Computed values

formula & symmetry & case & method & remark & result \\
\hline
FePtNi₆ & Pmm2 & - & r²SCAN & - & near-Fermi-level density of states (DOS, window half-width ≈ 0.2 eV) 1.085 states/eV per atom; degree of spin polarisation around EF -73.61 %; largest local spin magnetic moment μ_spin 3.175 μB \\
LaBiFe2O6 & R32 & spins ferromagnetic & PBE & - & near-Fermi-level density of states (DOS, window half-width ≈ 0.2 eV) 0.516 states/eV per atom; degree of spin polarisation around EF -50.68 %; largest local spin magnetic moment μ_spin 2.904 μB \\
Cr₂HF & P-4m2 & pressurized to 1.5 GPa & r²SCAN & not the ground state & net magnetization 1.52 μ_B/atom \\
CuAuO₂ & R-3m & constrained to the CuInO₂ lattice & PBEsol & - & near-Fermi-level density of states (DOS, window half-width ≈ 0.2 eV) 0.660 states/eV per atom; average Fermi velocity 2.429 10⁵ m/s \\
Sc₄AlN₅ & C2/m & - & PBE & - & unit-cell parameter a 10.39 angstrom; lattice parameter b 3.136 angstrom; c lattice constant 7.682 angstrom; ρ_calc 4.207 g/cm^3; average distance from each atom to its closest neighbor 2.187 angstrom; interaxial angle β in the conventional cell 119.2 degrees \\
InSc3O6 & Cm & - & LDA & - & hole effective mass (harmonic mean over directions) 2.671 m0 \\
YCoGa₄ & Cmcm & - & PBE & - & largest local spin magnetic moment μ_spin 0.000 μB \\
HfTaReZn & F-43m & - & r²SCAN & doubtful & near-Fermi-level density of states (DOS, window half-width ≈ 0.2 eV) 0.212 states/eV per atom \\